DFT-r2SCAN gives Ba2Zn2SiSn(11-20) in P-6m2 (thickness t = 6.7 Å) a mean distance to the nearest neighbour of 2.768 Å, a distance between the film's outermost nuclei of 5.110 Å and a shortest distance between two atoms of 2.365 Å.

DFT-HSE06 gives BaCaSn(001) in Pnma (thickness t = 14.3 Å) a mean distance to the nearest neighbour of 3.313 Å, a distance between the film's outermost nuclei of 13.25 Å and a shortest distance between two atoms of 3.166 Å.

DFT-HSE06 predicts that Sc2Te3(010) in Immm (thickness t = 17.3 Å) has a mean distance to the nearest neighbour of 2.862 Å, a distance between the film's outermost nuclei of 15.53 Å and a shortest distance between two atoms of 2.779 Å.

DFT-r2SCAN predicts that Ca2BiSb(11-20) in R3m (thickness t = 7.3 Å) has a mean distance to the nearest neighbour of 3.073 Å, a distance between the film's outermost nuclei of 5.227 Å and a shortest distance between two atoms of 2.996 Å.

DFT-PBEsol predicts that a thin (100)-oriented layer of Ba3Pd7In2 (≈14-Å-thick layer with the outermost In substituted by Mg, indices in the ordered crystal's lattice basis) (remark: doubtful: a label or description may not fit the structure that was computed) has a mean distance to the nearest neighbour of 2.816 Å, a height between the outermost atoms of 12.84 Å and a distance from a replaced site to the nearest atom of the rest of the film of 2.669 Å.

DFT-PBEsol gives a thin (10-10)-oriented layer of TaMoFe4 (thickness ~8 Å, Ru replacing the outermost Fe atoms) a mean distance to the nearest neighbour of 2.419 Å, a height between the outermost atoms of 7.086 Å and a distance from a replaced site to the nearest atom of the rest of the film of 2.424 Å.

DFT-r2SCAN predicts that Ca2HfIr3(10-10) in P63/mmc (thickness t = 14.7 Å) has a mean distance to the nearest neighbour of 2.729 Å, a distance between the film's outermost nuclei of 13.57 Å and a shortest distance between two atoms of 2.558 Å.

DFT-r2SCAN gives the (10-10) surface of YNb2B6 in P6/mmm (9.4 Å film) a mean distance to the nearest neighbour of 2.013 Å, a distance between the film's outermost nuclei of 7.888 Å and a shortest distance between two atoms of 1.748 Å.